Simulation summary

Q: What does rev-vdW-DF2//r2SCAN+rVV10 give for Cl2 on a free-standing WSe2 monolayer (molecular adsorbate, areal density 0.66 nm⁻²) (remark: not checked against measurements)?
A: The adsorption energy E_ads (negative = exothermic) is -0.31 eV.